Simulation summary

| compound | symmetry | case | functional | remark | result |
|---|---|---|---|---|---|
| amorphous SiO2 surface bearing 4.1 OH per square nanometre | - | etch step (*O)2SiF(OH) + HF(g) + NH3(g) → (*O)2SiF2 + H2O(g) + NH3(g) (HF replacing OH, with NH3 as the proton's relay), at a site where one Si atom starts bonded to F at 1.59, O at 1.59, O at 1.61, O at 1.63 Å, 1.45 nm² cell | r2SCAN+rVV10 | this method missed its lab check on barriers; a higher saddle may lie on the way; a lower path may exist; one patch of a glass that a learned potential made; one site of one small amorphous model; the products lie above the transition state; the reference surface relaxed to a lower form; the saddle covers only a later part of the step; the surface is metastable, as it has a lower form | energy barrier from the adsorbed state 0.62 eV; transition state energy with respect to the separated reactants -1.12 eV; effective barrier including desorption, defined as the largest rise from any state to a later state 1.45 eV |
| InGaZnO4 in the amorphous state | - | O atom (neighbours Ga at 1.85 Å (which has 3 O), Zn at 1.87 Å (4 O), In at 2.05 Å (5 O); 3.52 Å from the defect) at an O vacancy holding one H (charge -1; as H on metal; the missing O was bonded to 1 In, 2 Ga and 1 Zn; nearest metals Zn at 1.9 Å, Ga at 1.9 Å, In at 2.5 Å, Ga at 2.9 Å and Ga at 3.1 Å) | LAK ΔSCF on r2SCAN geometries | not checked against measurements; a learned potential made the glass; it may ionize in a larger cell; metals trap two of the electrons, and in HSE06 such forms are almost never as stable as charge +1; includes a lasting rearrangement of the glass; without the cell's charged background, about 0.2 eV higher per unit of positive charge | O 1s core-level binding energy shift relative to the O average in the defect-free film -0.56 eV |
| Si on Ga's site with added H near the interface of SiO2 on the polar faces of GaN | - | 3.3 Å into the GaN from interface 1, the Ga face, (0001), of GaN against SiO2 | HSE06 | one site in one model; not checked against measurements | binding energy of H relative to a free H atom (positive if bound), charge state 0 before and after binding 1.25 eV; energy gain upon attaching an isolated hydrogen atom with the electron chemical potential at the VBM of GaN 3.27 eV; hydrogen binding energy referenced to the isolated atom (Fermi energy at the center of the GaN bandgap, positive if favorable) 1.67 eV; energy cost of removing the bound H as a free atom with E_F at the conduction band edge of GaN 1.25 eV |
| gaseous quintet RhH(NH2)2(PF3)3 | - | - | ωB97X-D3(BJ) | a species has a lower, rearranged form; a species is a high-lying quintet, not what would really form | electric dipole moment 1.24 D |
| AlN(0001) slab with three F adatoms per four first-layer Al atoms | - | surface Al atom (bonded to 3 N, and to C of the adsorbate; 1.6 Å below the adsorbate-free surface's top heavy atom) beside reacted InMe3 (split into C2H6In (on Al and F) and CH3 (on Al)), coverage 1.00 per nm² | r2SCAN ΔSCF on r2SCAN+rVV10 geometries | its lab check passed, but had no case like this; the slab has an unscreened polarization field; the slab's own field lowers the top's lines by roughly 0.55 eV against the substrate's; other products may be lower | Al 2p3/2 relative binding energy (substrate line set to zero) -0.90 eV; initial-state Al 2p3/2 chemical shift referenced to the substrate signal -1.03 eV |
| Si(100)-(2×1) with every dimer capped by one OH and one H, the OH groups aligned on one side of the row | - | C atom (in COS; bonded to O and S, and to Si of the surface) of reacted COS (inserted into a surface Si-Si bond), coverage 0.85 per nm² | r2SCAN ΔSCF on r2SCAN+rVV10 geometries | its lab check passed, but had no case like this; the surface is metastable, as it has a lower form; other products may be lower; less sure, as electrons probably drifted into a level that the hole pulls down | C 1s BE (vs. E_vac of the adsorbate-free surface, one-point calibration to experiment) 290.53 eV |
| bare monoclinic HfO2(-111) | - | ligand transfer O* + SiF4 → O-SiF3* + F*, which hands F to a top Hf atom (originally bonded to 6 O), 1.31 nm² cell | r2SCAN+rVV10 | the saddle covers only a later part of the step | q_TS(Hf) of the reacting atom (Bader) 2.77 e; q_TS(O) of the reacting atom (Bader) -1.55 e; q_TS(Si) of the reacting atom (Bader) 3.37 e; q_TS(F) of the reacting atom (Bader) -0.76 e |
| amorphous In-Ga-Zn-O (In:Ga:Zn = 1:1:2) | - | O atom (bonded to 1 In, 1 Ga and 2 Zn at 1.87 to 2.31 Å), defect-free, quenched sample 8 | r2SCAN with semicore states | such values missed their lab check; a learned potential made the glass | ¹⁷O quadrupolar coupling constant C_Q 3.53 MHz |
| a-In-Ga-O (cation ratio In:Ga = 2:1) | - | O atom (bonded to 2 In and 2 Ga; to 2 In and 1 Ga without the defect; 2.53 Å from the defect) at an O vacancy holding two H (charge 0; as two H on metals; the missing O was bonded to 2 In and 2 Ga; nearest metals In at 1.9 Å, Ga at 2.1 Å, In at 2.1 Å, Ga at 2.9 Å and Ga at 3.4 Å) | r²SCAN | not checked against measurements; a learned potential made the glass; includes a lasting rearrangement of the glass; with the core hole its sign may differ | initial-state O 1s core-level binding energy shift relative to the O average in the defect-free film -0.25 eV; defect-induced initial-state shift in the O 1s binding energy of the same atom -0.14 eV |
| Pb2ZrTiO6 | R3m | Mn on Zr's site | r2SCAN with HSE06 band edges | less sure for a partly filled d or f shell; the host's gap is unsure; this method missed its lab check | trap level E_t − E_v (0/1−) 1.97 eV; trap depth E_c − E_t (0/1−) 1.91 eV; trap level E_t − E_v (1−/2−) 2.21 eV; trap depth E_c − E_t (1−/2−) 1.66 eV |
| 5L-WS2 in the AbA-BcB-AbA-BcB-AbA configuration | - | sites lettered from the bottom, anions in capitals | rev-vdW-DF2 | not checked against measurements; this method probably binds layers somewhat too strongly | interlayer binding energy per van der Waals gap 22.55 meV Å⁻² |
| aqueous cleavage of the Si-O bond of Si(OH)-O at a bridgehead of the cage Si(OSiH2O)3SiH (a cluster model of SiO2) by water | - | 3 further explicit waters, in pure water, an alternative to the lowest path found, associative path | ωB97M-V/SMD//B3LYP-D4 | this method missed its lab check; rough, as a constrained structure stands in for a saddle | ΔG‡ at 25 °C (maximum rise in G from the reactants or any prior minimum) 94.6 kJ/mol |